Calculated properties

r2SCAN meta-GGA predicts that Ti3Ru4Al in Pmmm, no. 47 has an E_form of -0.86 eV per atom.